First-principles data

YSc₂N₃ [P3̄m1], C_{N} (next to 3 Sc and 3 Y), site fraction 1/12 | MACE-MPA-0 (machine-learned potential) | substitution energy E_sub 3.6 eV
NbSiAs [P4/nmm], Pb_{As}, site fraction 1/8 | PET-MAD-S 1.6 (machine-learned potential) | substitution energy E_sub 1.8 eV